Calculated properties

## ErCl3 [C2/m]
revPBE results
remark: it relaxed far from the starting structure
lattice constant a: 7.007 Å
lattice constant b: 12.139 Å
lattice constant c: 8.770 Å
cell angle β: 105.49 degrees